According to PBE, KLiTa2O6 (No. 146) (-2.4% biaxial strain in the (0001) plane) has a strain perpendicular to the (0001) plane of 0.647 %.
According to PBE+D3(BJ), NbSSe (P3m1) (+0.8% biaxial strain in the (0001) plane) has a strain perpendicular to the (0001) plane of -0.307 %.
According to PBE, ZrNb3C4 (R-3m) (-1.5% biaxial strain in the (0001) plane) has a strain perpendicular to the (0001) plane of 1.001 %.
According to r2SCAN, Ti3Ta5C4 (P3m1) (-3% biaxial strain in the (0001) plane) has a strain perpendicular to the (0001) plane of 1.650 %.
According to PBE+D3(BJ), Ti2Se3Te (No. 156) (-1% biaxial strain in the (0001) plane) has a strain perpendicular to the (0001) plane of 0.966 %.
According to LDA, PtCuSn2 (No. 164) (-1% biaxial strain in the (0001) plane) has a strain perpendicular to the (0001) plane of 0.881 %.
According to PBE, AgAlSSe (R3m) (+3% biaxial strain in the (0001) plane) has a strain perpendicular to the (0001) plane of -2.357 %.
At the PBEsol level, FePtNi (P3m1) (-1% biaxial strain in the (0001) plane) shows a strain perpendicular to the (0001) plane of 0.681 %.
At the PBE level, 8H-SiC (+0.75% biaxial strain in the (0001) plane) shows a strain perpendicular to the (0001) plane of -0.150 %.
According to PBEsol, Y2InGa3N6 (No. 157) (-1% biaxial strain in the (0001) plane) has a strain perpendicular to the (0001) plane of 0.870 %.
According to PBE, α-GaPO4 (+1% biaxial strain in the (0001) plane) has a strain perpendicular to the (0001) plane of -0.504 %.
At the PBE level, β-Ge3N4 (P63/m) (-1% biaxial strain in the (0001) plane) shows a strain perpendicular to the (0001) plane of 0.462 %.
At the PBEsol level, NbP (No. 187) (-1.5% biaxial strain in the (0001) plane) shows a strain perpendicular to the (0001) plane of 1.144 %.
At the r2SCAN level, Cd4SSe2Te (No. 156) (-0.75% biaxial strain in the (0001) plane) shows a strain perpendicular to the (0001) plane of 0.664 %.
At the PBE level, Ni4AgCuSn2 (No. 166) (-0.8% biaxial strain in the (0001) plane) shows a strain perpendicular to the (0001) plane of 0.673 %.
According to PBE+D3(BJ), LaZrBr2 (No. 160) (+0.5% biaxial strain in the (0001) plane) has a strain perpendicular to the (0001) plane of -0.277 %.